First-principles data

AgI3KLi (space group Pmm2, orthorhombic); PBEsol; volume: 34 Å³ per atom
delta′-NNb, under biaxial strain of -2% in the (10-10) plane; PBEsol; density of states within about 0.2 eV of the Fermi level: 0.203 states/eV per atom; mean Fermi velocity: 5.113 10⁵ m/s; energy relative to the unstrained cell: 19.56 meV/atom; mean in-plane stress, positive in tension: -14.95 GPa